COOH adsorbed on Al-terminated D023-ZrAl3(110)
functional: r²SCAN+rVV10//rev-vdW-DF2
remark: the same calculation in rev-vdW-DF2 missed its lab check
energy of formation from H$_{2}$O(g), CH$_{4}$(g) and H$_{2}$(g): 1.01 eV

interstitially incorporated C close to where the SiO$_{2}$ film meets the 4H-SiC(11-20) substrate, 0.7 Å into the 4H-SiC from interface 2, bonded to 1 C + 3 Si at charge +2, bonded to 1 C + 3 Si at charge -2, Fermi level at the VBM of 4H-SiC, against graphite
functional: r2SCAN meta-GGA
remark: one site in one model; not converged with the cell's size; its depth differs with its charge; not checked against measurements
E^f (q = +2): 0.62 eV

SiH2CH3 adsorbed on Ni-terminated δ-Ni2Si(100) (axes b < a < c) precovered with 2.9 CH2CHCH2 per nm², 1.05 nm² cell
functional: r²SCAN+rVV10//rev-vdW-DF2
remark: the same calculation in rev-vdW-DF2 missed its lab check on clean surfaces; the layer rearranges into a higher form than its reference, and a lower one may exist
energy of formation from CH$_{4}$(g), SiH$_{4}$(g) and H$_{2}$(g): -1.05 eV
shift in adsorption energy vs. the clean surface (positive if weaker): 0.99 eV

SiHCl$_{2}$_ad on the CoSi(100) facet terminated by both Co and Si and already bearing PF$_{3}$ at a surface density of 4.3 nm⁻², supercell area of 1.17 nm²
functional: RPBE//rev-vdW-DF2
remark: the same calculation in rev-vdW-DF2 missed its lab check on clean surfaces
energy of formation from HCl(g), SiH$_{4}$(g) and H$_{2}$(g): -0.71 eV
shift in adsorption energy vs. the clean surface (positive if weaker): 1.30 eV

F dopant at the O site of amorphous In-Zn-O with cation ratio In:Zn = 1:3, at an O site with original Zn–O bonds of 1.99 and 2.02 Å and In–O bonds of 2.13 and 2.30 Å, E$_{F}$ at the CBM, referenced to ½F$_{2}$ and ½O$_{2}$
functional: r2SCAN meta-GGA
remark: a learned potential made the glass; not checked against measurements; one site in one model; includes a lasting rearrangement of the glass
defect formation energy E^f[X^q] for q = +1: -1.51 eV

Cl on O's site in amorphous In-Ga-Zn oxide (In:Ga:Zn = 3:1:1), mean over sites, Fermi level at the conduction band minimum, against ½Cl2 and ½O2
functional: HSE06 hybrid DFT
remark: a learned potential made the glass; not checked against measurements; some sites trap no further electrons
defect formation energy E^f[X^q] for q = +1: 1.29 eV

copper substituting for indium near the interface of amorphous HfO$_{2}$ on amorphous In$_{3}$GaZn$_{2}$O$_{8}$, 0.6 Å into the amorphous In3GaZn2O8 from interface 2, at a site bonded to 6 O, Fermi level at the VBM of amorphous In3GaZn2O8, against fcc Cu and tetragonal In
functional: r2SCAN meta-GGA
remark: one site in one model; not checked against measurements
E^f (q = -1): 4.57 eV

single C atom on CoAl(110) (Al/Co termination) with 14.3 preadsorbed Al per nm², supercell area of 0.91 nm²
functional: r²SCAN+rVV10//rev-vdW-DF2
remark: the same calculation in rev-vdW-DF2 missed its lab check on clean surfaces; the surface itself rearranges; the slab's lower magnetic state isn't used
formation energy (reference species: CH$_{4}$(g), H$_{2}$(g)): 1.79 eV
shift in adsorption energy vs. the clean surface (positive if weaker): 0.29 eV

Si on Hf's site near the interface of HfO2 on Si(001), 6.2 Å into the amorphous HfO2 from interface 1, the upper (001) face of Si against HfO2, at a site bonded to 6 O, Fermi level at the VBM of Si, against Si and hcp Hf
functional: HISS
remark: one site in one model; not converged with the cell's size; a hybrid's energy for a metal is a doubtful reference; not checked against measurements
E^f (q = 0): 1.65 eV

Ir(C2H4)2Cp adsorbed on Si-terminated IrSi(011) (axes b < a < c)
functional: r²SCAN+rVV10//rev-vdW-DF2
remark: the same calculation in rev-vdW-DF2 missed its lab check
formation energy (against Ir(C2H4)2Cp(g)): -2.23 eV

atomic H adsorbed on Rh(111) precovered with 9.9 H per nm², 1.01 nm² cell
functional: optB88-vdW//rev-vdW-DF2
remark: the same calculation in rev-vdW-DF2 missed its lab check on clean surfaces
H$_{2}$(g)-referenced formation energy: -0.41 eV
shift in adsorption energy vs. the clean surface (positive if weaker): 0.05 eV

COOH adsorbed on Ir(111) precovered with 1.9 (EtCp) per nm², 1.61 nm² cell
functional: r²SCAN+rVV10//rev-vdW-DF2
remark: the same calculation in rev-vdW-DF2 missed its lab check on clean surfaces
energy of formation from H$_{2}$O(g), CH$_{4}$(g) and H$_{2}$(g): 1.11 eV

CCHCHCHCHC adsorbed on Pt(111)
functional: RPBE//rev-vdW-DF2
remark: the same calculation in rev-vdW-DF2 missed its lab check
formation energy (reference species: CH$_{4}$(g), H$_{2}$(g)): 7.84 eV

Al(CH$_{3}$)$_{2}$_ad on the NiAl(110) facet terminated by both Al and Ni and already bearing CH$_{3}$ at a surface density of 7.5 nm⁻², supercell area of 0.94 nm²
functional: RPBE//rev-vdW-DF2
remark: the same calculation in rev-vdW-DF2 missed its lab check on clean surfaces; the layer rearranges into a higher form than its reference, and a lower one may exist; an adsorbed state may be short-lived; the layer has a lower arrangement that the search missed
ΔE$_{f}$ (vs. Al(s), CH$_{4}$(g), H$_{2}$(g)): 2.11 eV
shift in adsorption energy vs. the clean surface (positive if weaker): 1.29 eV

atomic H adsorbed on Ru/Si-terminated CsCl-type RuSi(110) precovered with 14.4 Si per nm², supercell area of 0.97 nm²
functional: rev-vdW-DF2
remark: this method missed its lab check on clean surfaces; the surface itself rearranges
H$_{2}$(g)-referenced formation energy: -0.24 eV
shift in adsorption energy vs. the clean surface (positive if weaker): -0.02 eV

CH$_{3}$N(CH$_{3}$)CHC(CH$_{2}$)O* on NiSi(010) (Ni/Si termination, cell with b < a < c)
functional: r²SCAN+rVV10//rev-vdW-DF2
remark: the same calculation in rev-vdW-DF2 missed its lab check
formation energy relative to CH$_{4}$(g), H$_{2}$O(g), NH$_{3}$(g) and H$_{2}$(g): 3.62 eV

atomically adsorbed hydrogen on F-covered Mo$_{3}$Si(110) (Si-terminated, initial F coverage 17.7 per nm²), supercell area of 1.35 nm²
functional: RPBE//rev-vdW-DF2
remark: the same calculation in rev-vdW-DF2 missed its lab check on clean surfaces; the surface itself rearranges
H$_{2}$(g)-referenced formation energy: 0.24 eV
shift in adsorption energy vs. the clean surface (positive if weaker): 0.17 eV

interstitial F in amorphous Ga-Zn oxide (Ga:Zn = 1:2), at a site where it rests at charge -1 as a fluoride ion, with F bonded to Zn at 2.06 Å, Zn at 2.12 Å, Zn at 2.12 Å, Fermi level at the conduction band minimum, against ½F2
functional: HISS
remark: a learned potential made the glass; not checked against measurements; one site in one model
defect formation energy E^f[X^q] for q = -1: -4.31 eV

interstitial F in amorphous In-Ga-Zn oxide (In:Ga:Zn = 1:1:2), at a site where it rests at charge -1 as a fluoride ion, with F bonded to In at 2.14 Å, In at 2.22 Å, In at 2.36 Å, Zn at 2.42 Å, Fermi level at the conduction band minimum, against ½F2
functional: HSE06 hybrid DFT
remark: a learned potential made the glass; not checked against measurements; one site in one model
defect formation energy E^f[X^q] for q = -1: -2.64 eV

interstitial H in amorphous In-Al-Zn oxide (In:Al:Zn = 3:1:2), mean over sites, Fermi level at the conduction band minimum, against ½H2
functional: DD-PBE0
remark: a learned potential made the glass; not checked against measurements
defect formation energy E^f[X^q] for q = +1: -0.34 eV
E$_{f}$ (q = -1, hydride only at q = -1): 0.70 eV

SiF2N(CH3)2 adsorbed on Si/Ti-terminated Ti5Si3(0001)
functional: rev-vdW-DF2
remark: this method missed its lab check; the program warned about an electronic state
E$_{f}$ vs. CH$_{4}$(g), NH$_{3}$(g), SiH$_{4}$(g), HF(g) and H$_{2}$(g): -3.53 eV

indium substituting for hafnium near the interface of amorphous HfO$_{2}$ on amorphous In$_{2}$O$_{3}$, d = 0.4 Å from interface 1 (a-HfO$_{2}$ side), 6-coordinated by O, E$_{F}$ = E$_{V}$ of a-In$_{2}$O$_{3}$, reservoirs tetragonal In and hcp Hf
functional: HISS
remark: one site in one model; not converged with the cell's size; a hybrid's energy for a metal is a doubtful reference; not checked against measurements
E^f (q = -1): 9.12 eV

AlH(CH3) adsorbed on Al/Sc-terminated Al3Sc(111) precovered with 2.5 Me-amd per nm², 2.03 nm² cell, Me-amd: N,N'-dimethylacetamidinate
functional: r²SCAN+rVV10//rev-vdW-DF2
remark: the same calculation in rev-vdW-DF2 missed its lab check on clean surfaces
formation energy relative to Al(s) and CH$_{4}$(g): -0.17 eV

O interstitial in amorphous In-Ga-Zn-O (In:Ga:Zn = 3:2:1), where the defect of charge 0 is a peroxide species, first O coordinated to Ga at 1.88 Å and In at 2.26 Å, second to In at 2.10 and 2.24 Å, E$_{F}$ at the bottom of the conduction band, with respect to 1/2 O$_{2}$
functional: DD-PBE0
remark: a learned potential made the glass; not checked against measurements, and a related check on crystals missed; one site in one model
defect formation energy E^f[X^q] for q = 0: 0.75 eV
defect formation energy E^f[X^q] for q = -2: -1.70 eV